Calculated properties

formula & case & theory & remark & result \\
\hline
surface of amorphous InGaZnO4, initially clean, with HBr adsorbed at an areal density of 12.0 nm⁻² & 1.16 nm² supercell & r2SCAN+rVV10 & a rebuilt layer, which a real surface needn't reach; from a provisional projection; one patch of a glass that a learned potential made & mean ICOHP in the starting surface of the zinc–oxygen back bonds that remain intact, surface Zn subsequently bonded to 1 added Br -2.26 eV; post-modification mean ICOHP of surviving back bonds to O at surface Zn bonded to 1 added Br -1.13 eV \\
α-cristobalite SiO2(101) slab terminated by single silanols at a coverage of 4.9 nm⁻² & reaction O-H* + MoOCl4 → O-MoOCl3* + HCl, surface cell area 1.63 nm² & ωB97M-V//r2SCAN+rVV10 & r2SCAN+rVV10 missed its lab check on barriers; a lower path may exist & Ea from the adsorbed state 0.92 eV; transition-state level, with the zero of energy at the separated reactants -0.05 eV \\